Simulation summary

With r2SCAN+D3(BJ), we obtain for ZrHf$_{4}$Se$_{8}$Te$_{2}$ in #8 an average layer spacing d$_{avg}$ of 6.362 Å.
With vdW-DF-cx, we obtain for the (110) surface plane of Heusler AlFe$_{2}$Mn in #225 (thickness t = 4.0 Å) (remark: not the ground state; doubtful: it includes the strain energy of another functional's geometry) a surface energy of 2.87 J/m2.
Calculations on Pt$_{3}$VS$_{3}$Se$_{5}$ in #8 with r2SCAN+D3(BJ) yield a formation energy of -0.54 eV per atom.
Calculations on Ta incorporated on the Ni sublattice in NiAl$_{2}$O$_{4}$ (nickel aluminum oxide) in #141 (1 in every 4 substituted) with r²SCAN (remark: doubtful: the run may have ended in a false, metastable or unconverged electronic or spin state) yield a substitution energy of -1.25 eV.
With HLE17, we obtain for the (110) surface plane of HgRb$_{2}$O$_{2}$ in #139 (thickness t = 11.6 Å) an EA of 2.10 eV.
With WC, we obtain for Sn substituting for Ga (next to 1 Ga and 3 Te) in a sheet of Ga2TeS (1 in 18) (remark: doubtful) a net spin magnetisation per cell of 0.497 Bohr magnetons and a highest spin magnetic moment among all atomic sites of 0.095 Bohr magnetons.
With r²SCAN, we obtain for the (010) surface of Li2BrI in Cm (6.5 Å film) a surface energy of 0.18 J/m2.
With B1WC, we obtain for Cl substituting for S (site 2 of 4) in MnSb2S4 in P-1 (1 in 16) (remark: not the ground state; doubtful: the moment doesn't fit the electron count, so bands are partly filled on this k-mesh) a theoretical maximum bandgap in the neighbourhood of the Fermi energy of 1.102 eV, a theoretical energy gap between occupied and unoccupied states of 0.000 eV, a net spin magnetisation per cell of 20 Bohr magnetons and a highest spin magnetic moment among all atomic sites of 4.433 Bohr magnetons. When undoped MnSb2S4 (phase not stated) is measured, the band gap is 1.0 eV (600 to 750 K, thermal gap, electrical conductivity).
Calculations on SrPdIn in P-62m with r2SCAN+D3(BJ)-ATM (remark: doubtful) yield a N(E) within ~0.2 eV of E$_{F}$ of 0.507 states/eV per atom.
Calculations on Sr$_{2}$SiO$_{4}$ (strontium orthosilicate) in #139 with AM05 yield an atomic volume of 12.0 Å³/atom.
With BEEF-vdW, we obtain for In incorporated on the Al sublattice (site 1 of 3) in Al$_{5}$Ti in #12 (1 in every 30 substituted) (remark: doubtful: it includes the strain energy of another functional's geometry) a substitution energy of 0.96 eV.
With LDA, we obtain for Pd substituting for Ga in Ga2S2Te in I41md (1 in 12) a theoretical maximum bandgap in the neighbourhood of the Fermi energy of 1.363 eV and a theoretical energy gap between occupied and unoccupied states of 0.080 eV.
Calculations on ZrSe$_{2}$ (zirconium diselenide) in #187 with rev-vdW-DF2 yield an atomic volume of 25.4 Å³/atom.
With PBEsol, we obtain for a neutral Ge monovacancy in SnGe$_{2}$Si$_{5}$ in #121 (pure-element reservoirs, 32-atom supercell) a defect formation energy of 3.24 eV.
Calculations on a neutral Ni monovacancy (10-fold site) in Ni$_{12}$Ti in #139 (in the titanium-rich limit, using a cell of 26 atoms) with r²SCAN (remark: doubtful) yield a defect formation energy of 0.96 eV.
With PBEsol, we obtain for a neutral Y monovacancy (12-fold site) in Ga$_{8}$Ru$_{3}$Y$_{3}$ in #12 (pure-element reservoirs, 28-atom supercell) a defect formation energy of 4.23 eV.